Computed values

* TaCuAl in I4mm: HSE03+SOC density of states within about 0.2 eV of the Fermi level 0.344 states/eV per atom, mean Fermi velocity 5.952 10⁵ m/s
* YLaLi2Te4 in P2/m: PBEsol elastic Debye temperature 202.8 K